Q: What does r²SCAN+rVV10 give for TlSnGaF6 [P3]?
A: The formation energy from the elements is -2.5 eV per atom.

Task: estimate the MS0 result for orthorhombic HfZr2TiN2 [Amm2] (remark: doubtful: it includes the strain energy of another functional's geometry).
Answer: formation energy from the elements -1.3 eV per atom

Q: What does r2SCAN meta-GGA give for orthorhombic Pt2CuB [Imma]?
A: The formation energy from the elements is -0.1 eV per atom.

Q: What does optB88-vdW give for monoclinic Sr2P2O7 [C2/m]?
A: The formation energy from the elements is -2.9 eV per atom.

Task: estimate the r²SCAN+rVV10 result for orthorhombic TiMo2Ni9 [Fmmm].
Answer: formation energy from the elements -0.2 eV per atom

Q: What does r²SCAN+SOC give for tetragonal CdWS4 [I41/a]?
A: The formation energy from the elements is -0.5 eV per atom.

Task: estimate the HSE06 hybrid DFT result for Fe2CoPt6Ni3 [C2/m].
Answer: formation energy from the elements -0.5 eV per atom

Q: What does HSE06 hybrid DFT give for WMnRuAl [F-43m]?
A: The formation energy from the elements is -0.1 eV per atom.

Q: What does HSE06 hybrid DFT give for monoclinic BiAlTe3 [P21/m]?
A: The formation energy from the elements is -0.3 eV per atom.

Q: What does HSE06 hybrid DFT give for Sn2GeSi2 [R-3m]?
A: The formation energy from the elements is 0.2 eV per atom.

Q: What does HSE06+D3(BJ) give for Ca2CdBr6 [C2/m]?
A: The formation energy from the elements is -2.0 eV per atom.

Q: What does r2SCAN meta-GGA give for MoZn2Ga [P4/mmm]?
A: The formation energy from the elements is 0.0 eV per atom.

Task: estimate the HSE06 hybrid DFT result for BaCdSn [P63/mmc].
Answer: formation energy from the elements -0.6 eV per atom

Task: estimate the PBEsol+D3 result for Rb2Te [P4/nmm].
Answer: formation energy from the elements -1.1 eV per atom

Task: estimate the r2SCAN meta-GGA result for tetragonal NaScGeO4 [I-4].
Answer: formation energy from the elements -2.5 eV per atom

Q: What does r2SCAN meta-GGA give for cubic ScAgPdIn [F-43m]?
A: The formation energy from the elements is -0.6 eV per atom.